DFT results

At the RPBE ΔSCF on r2SCAN+rVV10 geometries level, a surface Ru atom (bonded to 9 Ru, and to N of the adsorbate; 1.2 Å below the adsorbate-free surface's top heavy atom) beside intact adsorbed MeNH2 on Ru(0001) with a quarter monolayer of atomic oxygen adsorbed at hcp hollows in a (2×2) arrangement (coverage 0.99 per nm²) (remark: its lab check passed, but had no case like this) shows a core-level Ru 3d5/2 binding energy (from the Fermi level, calibrated to one measured line) of 279.74 eV and a core-level Ru 3d5/2 binding-energy shift (relative to the substrate's own line) of -0.26 eV.